Simulation summary

## Sc7GaN7 (P4/mmm)
r2SCAN meta-GGA results
energy above competing phases: 93 meV/atom
states at Fermi level: 0.13 per eV per atom

## LiTlSiO4 (Pnma)
HSE06 hybrid DFT results
calculated least direct gap: 3.25 eV
calculated band gap with spin-orbit coupling: 3.08 eV

## CrWSiO8 (C222_1, #20)
HSE06 hybrid DFT results
calculated band gap: 2.6 eV

## TaNb (P4_2/mmc, #131)
r2SCAN meta-GGA results
density: 12.28 g/cm³
energy above competing phases: 76 meV/atom
cohesive energy: 7.12 eV/atom
states at Fermi level: 0.94 per eV per atom

## NaMg2Zr2TaN6 (Fddd, #70)
r2SCAN meta-GGA results
calculated least direct gap: 0.80 eV

## Ga2Al4O9 (P3c1, #158)
r2SCAN meta-GGA results
density: 4.89 g/cm³
energy above competing phases: 13 meV/atom
cohesive energy: 5.93 eV/atom

## ZrSn2 (Fddd, #70)
HSE06 hybrid DFT results
density: 7.15 g/cm³
energy above competing phases: 171 meV/atom

## Tl6W2TeO18 (P42/mnm)
HSE06 hybrid DFT results
calculated band gap with spin-orbit coupling: 1.75 eV

## Hf5Re3Hg3 (P4/nmm)
r2SCAN meta-GGA results
net moment: 0.0 μB per atom

## Pb2LuTaO6 (Pnma, #62)
r2SCAN+rVV10 results
volume: 14 Å³ per atom

## CsZnScTe3 (Cmcm, #63)
the study of doping limits (r2SCAN, against HSE06's band edges) results
p-type doping limit above the valence-band top: -0.49 eV
n-type doping limit below the conduction-band bottom: 0.26 eV

## Co3Ir (Amm2, #38)
r2SCAN meta-GGA results
bulk modulus: 237 GPa

## La2ScZrN4 (P2/m)
r2SCAN meta-GGA results
remark: 99% if the elements aren't told apart
share of the equilibrium shape on its main form of face: 66 %

## Nb11FeSi24 (C222, #21)
r2SCAN meta-GGA results
largest atomic moment: 2.09 μB
magnetisation: 0.00 T
size of the spin polarisation at Fermi level: 0.00 %
lead of parallel spins over the best other order: -30 meV per magnetic atom

## Ba8O(O2)7 (I4mm, #107)
HSEsol results
calculated band gap: 3.6 eV

## Al3BN4 (Cm)
HSE06 hybrid DFT results
calculated band gap: 5.3 eV

## HgMoO4 (I41/a)
r2SCAN+U results
bulk modulus: 100 GPa

## Y2Hf5O13 (P1)
r2SCAN meta-GGA results
shear modulus: 91 GPa
Young's modulus: 238 GPa

## V3Mn4Al (Im-3m, #229)
r2SCAN meta-GGA results
density: 6.14 g/cm³
energy above competing phases: -11 meV/atom
cohesive energy: 4.12 eV/atom
states at Fermi level: 0.35 per eV per atom

## Au18Al17AsS36 (P-3m1, #164)
B3LYP results
net moment: 0.0 μB per atom

## La4Se (P4/nmm)
r2SCAN+rVV10 results
volume: 36 Å³ per atom

## YMg2Pd3 (Cmmm)
r2SCAN meta-GGA results
bulk modulus: 97 GPa

## LaYAl2O6 (001) (Pmn2_1, #31)
r2SCAN meta-GGA results
surface energy: 1.7 J/m²

## LiMgCdAlS4 (Pc, #7), point defect P(S)
the study of a defect (r2SCAN+rVV10, along one configuration coordinate) results
room-temperature width of the acceptor's emission band: 0.48 eV
defect's Huang-Rhys factor: 18.5

## CaHf2GeO7 (Cmcm, #63)
r2SCAN meta-GGA results
shear modulus: 124 GPa
Young's modulus: 310 GPa

## HfSi5N8 (C2/m)
HSE06 hybrid DFT results
volume: 11 Å³ per atom

## Cs2SrF4 (010) (Pbam, #55)
r2SCAN+rVV10 results
surface energy: 0.4 J/m²

## TmCu3I3Cl3 (P31m)
HSE06 hybrid DFT results
remark: 4f levels left out
calculated least direct gap: 1.60 eV
calculated band gap with spin-orbit coupling: 1.36 eV

## Na4CuSc2In3ZrS12 (C2/m, #12)
r2SCAN+rVV10 results
shear modulus: 32 GPa
Young's modulus: 81 GPa

## Zr5Ge4 (P41212)
r2SCAN meta-GGA results
elongation of the equilibrium shape: 1.07
flatness of the equilibrium shape: 1
share of the equilibrium shape on its main form of face: 40 %
mean surface energy of the equilibrium shape: 1.71 J/m²
formation energy of a 5 nm particle: -0.663 eV per atom
sphericity of the equilibrium shape: 0.96

## Na2CrO4 (Fddd, #70)
r2SCAN meta-GGA results
energy of formation: -2.1 eV per atom
experiment: Na2CrO4 (Cmcm): formation enthalpy = -1360.2 kJ/mol, or -2.0139 eV/atom

## Ba2Pd3Ag14 (R-3m, #166)
r2SCAN meta-GGA results
bulk modulus: 81 GPa